| compound | symmetry | system | method | remark | result |
|---|---|---|---|---|---|
| Ru on W's site beside an adatom of H in free-standing monolayer 2H-WSe2 | - | - | DFT-HSE06 | the same atoms are lower as another defect; such values missed their lab check | (+/0) donor level above the valence band 0.76 eV; (+/0) donor level below the conduction band 1.31 eV; defect level ε(+1/0) with respect to the vacuum level -4.71 eV; (0/-) acceptor level above the valence band 1.54 eV; (0/-) acceptor level below the conduction band 0.54 eV; defect level ε(0/-1) with respect to the vacuum level -3.94 eV |
| protolysis reaction HfCl₄(g) + (CH₃)₂NNH₂(g) → Hf(CH₃N(CH₃)NH)Cl₃(g) + HCl(g) | - | - | ωB97X-D3(BJ) | - | reacting Hf-Cl bond length in reactant 1 2.31 Å; Mayer bond order (MBO) of the reactive Hf–Cl bond in the first reactant 1.17; atomic charge of Hf in the first reactant from Hirshfeld population analysis 0.66 e; r(H-N) for the reacting bond of reactant 2 1.01 Å; Mayer bond order of the reacting H-N bond in the second reactant 0.99 |
| the aqueous cleavage of the Si-O bond of Si(CH3)F2-OSiH3 (a cluster model of a low-k organosilicate) by acid hydrolysis with H3O⁺ | - | 3 further explicit waters, etchant at 1 mol/L, associative path | PBE0-D3(BJ)/SMD//B3LYP-D4 | this method missed its lab check; probably too high, as the hydronium must stay beside the bond | Gibbs free energy of association of the separated reactants into the reactant complex at 25 °C 36.4 kJ/mol; Gibbs energy change from the separated reactants to the first intermediate (adduct) at 25 °C 87.4 kJ/mol; Gibbs free energy of the second transition state (H transfer) relative to the separated reactants at 25 °C 96.3 kJ/mol; relative free energy at 25 °C of the adduct formed as the second intermediate, with the sum of the isolated reactants set to zero 88.2 kJ/mol; Gibbs free energy of the product complex relative to the separated reactants at 25 °C 51.4 kJ/mol |
| gaseous ScCl2Br | - | name: bromodichloroscandium | G0W0@ωB97X-D3(BJ)//ωB97X-D3(BJ) | not checked against measurements | binding energy of occupied level 7, counted from the highest, with levels of like energy grouped 23.6 eV; binding energy of occupied level 8, counted from the highest, with levels of like energy grouped 24.5 eV |
| reactant complex of the gas-phase ligand exchange Cu(dmap)2 + SiH3N(CH3)2 → Cu(N(CH3)2)(dmap) + SiH3OCH(CH2N(CH3)2)(CH3) | - | doublet; dmap: 1-dimethylamino-2-propoxide | ωB97X-D3(BJ) | - | ΔS(298 K, 1 bar) relative to separated reactants -200.6 J/(mol K); Σq_Hirshfeld (atoms of reactant 1) 0.02 e; α minus β electron population on the first reactant's atoms 0.97 |
| a 6-atom Al cluster on monolayer 1T-HfS2 | - | unreacted with the surface | r2SCAN+rVV10 | this method missed its lab check; a larger cell may hold a lower, longer shape | ΔE(upright or heaped − flat-lying) -0.06 eV |
| low quartz (silicon dioxide) | - | vacancy-S pair (V_O–S_O), charge -1, spin 1/2, about C1 symmetry, nucleus: O with 2 Si at 1.60 to 1.62 Å, 3.17 Å from the atom with the most spin | DFT-HSE06 | a lower, rearranged state exists | ¹⁷O Fermi contact term -20.1 MHz; electron–nuclear dipolar coupling constant T for ¹⁷O (A∥ = A_iso + 2T) -1.53 MHz; oxygen-17 quadrupole coupling constant (QCC) -5.58 MHz; quadrupole asymmetry parameter 0.13; site spin magnetisation (Voronoi-cell integration) 0.032 electrons; local s-channel spin population (PAW-sphere projection) 0.002 electrons |
| ScAl | Pm-3m | K diffusion by exchange with a vacancy, on Al's site, paired with a vacancy of Al | RPBE on r2SCAN geometries | not checked against measurements; a lower resting form in this method isn't counted; the whole cell distorts, so it may depend on the cell's size; activation energies built on it missed their lab check | 3D migration barrier 2.47 eV; energy of the highest solute–vacancy exchange transition state above the lowest-energy solute–vacancy pair 2.47 eV |
| formation of 2 NH₂* from N₂H₄* on Ir(111) with acac preadsorbed at an areal density of 1.9 nm⁻² | - | 1.61 nm² cell, acac: acetylacetonate | harmonic transition-state theory on optB88-vdW//rev-vdW-DF2 | the same calculation in rev-vdW-DF2 missed its lab check on clean surfaces' barriers; any barrier to entering the layer is left out | log₁₀ of the reaction probability per gas-surface collision at 300 °C, without blocking by the layer 0.0 |
| Ni (nickel) | Fm-3m | densely packed step exposing a triangular microfacet (step B) on the (111) facet, unreconstructed, one layer high | r2SCAN+rVV10 on rescaled PBEsol geometries | this method missed its lab check | step formation energy β per unit length extrapolated to infinite terrace width from 4.9–13.4 Å wide terraces 170.7 meV/Å |
| amorphous Al₂O₃ surface with an F coverage of 7.2 nm⁻² | - | ligand transfer F* + B(CH3)3 → CH3* + BF(CH3)2, which hands CH3 to a top Al atom (originally bonded to 2 O and 2 F), 1.11 nm² cell | rev-vdW-DF2//r2SCAN+rVV10 | not checked against measurements; one patch of a glass that a learned potential made; the surface is metastable, as it has a lower form | energy of the most stable bound state found, relative to the separated reactants -0.51 eV; reaction energy from the most stable bound state found to the separated products 0.73 eV |
| monoclinic zirconium oxide | P2₁/c | C substituting for O (C_O), on the O site with 3 Zr neighbours at a mean 2.09 Å, net spin 2 μB at charge +2 and 1 μB at charge +1, in a metastable form at charge +1 | DFT-r2SCAN | one charge is never the lowest (negative U); the spin is unsure; the host also self-traps holes; such barriers missed their lab check, and real ones can be far lower | classical barrier for hole capture at charge state +1 (configuration-coordinate diagram) 0.45 eV; Marcus hole-capture barrier, q = +1 0.45 eV |
| Ti₅Si₃ (pentatitanium trisilicide) | P6₃/mcm | Cᵢ migration, in the slowest direction, within the (001) plane | r2SCAN+rVV10 + harmonic transition-state theory on rescaled r2SCAN geometries and vibrations | not checked against measurements; a lower path may have been missed | base-10 logarithm of the diffusivity D (m²/s) at 100 °C -58.3; base-10 logarithm of the diffusivity D (m²/s) at 400 °C -34.7; base-10 logarithm of the diffusivity D (m²/s) at 800 °C -23.8; diffusion Ea (local Arrhenius slope, 400 °C) 3.91 eV; log10 of the diffusion pre-exponential factor D0 (m²/s) at 400 °C -5.4 |
| rhombohedral LaAlO3 | R-3c | Cu on Al's site, net spin 2 μB at charge 0 and 1 μB at charge -1 | DFT-HSE06 | such values missed their lab check | relaxation energy in charge state 0, from the equilibrium geometry of charge state -1 1.01 eV; Huang–Rhys factor on the q = 0 potential energy surface, starting from the q = -1 structure 23; 1D effective phonon energy ħΩ, charge 0, 0/-1 CCD 36 meV; relaxation energy in charge state -1, from the equilibrium geometry of charge state 0 1.09 eV; Huang–Rhys factor on the q = -1 potential energy surface, starting from the q = 0 structure 25; 1D effective phonon energy ħΩ, charge -1, 0/-1 CCD 37 meV |
| amorphous 3:2:1 indium-gallium-zinc oxide | - | O atom (bonded to 1 In and 2 Ga at 1.83 to 2.17 Å), defect-free, quenched sample 8 | LAK on r2SCAN geometries | such values missed their lab check; a learned potential made the glass | C_Q (e²qQ/h) of ¹⁷O 4.52 MHz |
| amorphous InGaZnO4 with 6.9 OH per nm² | - | band of the Ga-O stretch of OH bonded to Ga (one mode per cell) at the reacting site before the step O-AlCl2* + H2O → O-AlCl(OH)* + HCl (earlier: AlCl3 monomer binds at O-H and loses Cl as HCl), 1.2 nm² cell | r2SCAN+rVV10 | one small patch, and a learned potential made the glass | bond length averaged over the stretching bonds 1.818 Å; Cartesian interatomic force constant along the bond 16.8 eV/Å² |
| the gas-phase dissociative ionization e⁻ + Co(vtms)(CO)2(NO) → Co(CO)2(NO) + SiMe3(vinyl)⁺ + 2 e⁻ | - | vtms: vinyltrimethylsilane | r2SCAN-D4//ωB97X-D3(BJ) | not checked against measurements | reaction threshold energy from thermochemistry at 0 K 10.27 eV |
| gas-phase oxidative addition of CH₄ to Pt(CH₃)₂(CO)₂ to form PtH(CH₃)₃(CO)₂ | - | - | ωB97X-D3(BJ) | - | atomic charge of Pt in the first reactant from Hirshfeld population analysis 0.27 e; r(C-H) for the reacting bond of reactant 2 1.10 Å; Mayer bond order of the reacting C-H bond in the second reactant 1.00; Hirshfeld (stockholder) charge of carbon in the second reactant -0.17 e |
| organosilicate glass (SiCOH) with CH3/Si = 1/3 (Si₃₀C₁₀O₅₅H₃₀ model) | - | reaction Si-CH3 + HBr → Si-Br + CH4 of one molecule with one Si-CH3 bond, lowest found in a search over such bonds | r2SCAN+rVV10 | barely checked against measurements; the glass is a bond-switching model; probably about 0.2 eV too low, to judge by coupled cluster on molecules | relative TS energy ΔETS (w.r.t. the gas-phase reactant and guest-free glass) 1.31 eV |
| 4H-silicon carbide | P6₃mc | Pt interstitial defect (Ptᵢ), 4H polytype, charge -2 | DFT-r2SCAN | such values missed their lab check | initial-state ΔEB(C 1s) w.r.t. perfect crystal (avg. of 2 atoms at r = 3.3 Å from defect center, higher-valued of 2 site types at this r) -0.53 eV; initial-state ΔBE(C 1s) vs. defect-free crystal (single atom at r = 4.7 Å from defect center) -0.96 eV |
| cubic yttrium(III) oxide | - | O-Hf pair (Oᵢ–Hf_Y), charge 0, spin 1/2, on the Y site with 6 O at a mean 2.28 Å, about C1 symmetry, nucleus: Y with 7 O at 2.23 to 2.52 Å, 2.52 Å from the atom with the most spin | DD-PBE0 on HSE06 geometries | this charge is never the stable one | site spin magnetisation (Voronoi-cell integration) 0.006 electrons |
| Ru(EtCp)2 adsorbed on θ-TaN(0001), with a full layer of NH in the places of the next N | - | coverage 1.12 per nm², intact | r2SCAN+rVV10 | not checked against measurements; an idealized termination | binding energy to the surface (negative if bound) -1.05 eV |
| splitting of surface-bound TaBr₅ into adsorbed TaBr₄ and one bromine adatom on the silicon-terminated (10-12) face of TaSi₂ precovered with 7.9 chlorine atoms per square nanometer | - | 1.53 nm² cell | rev-vdW-DF2 | this method missed its lab check on clean surfaces' barriers; the surface itself rearranges; counts from the reactant's rearranged layer; the top may be too high, as its layer is in a higher form than the reactant's; may include a further rebuilding of the surface | TS energy vs. gas-phase reactant 0.71 eV |
| aqueous conversion of [Cd(H2PO4)2(H2O)4] (octahedral, singlet, ligand bound by 2 phosphoryl O, protonated at phosphoryl O ×4) to [Cd(H2PO4)2(H2O)3] (trigonal bipyramidal, singlet, ligand bound by 2 phosphoryl O, protonated at phosphoryl O ×4) | - | balanced by liquid water; ligand, in any protonation state: phosphate | LC-ωPBE-D3(BJ)/SMD//B3LYP-D4 with no outer waters | not checked against measurements | standard Gibbs energy change at 25 °C 4.1 kJ/mol |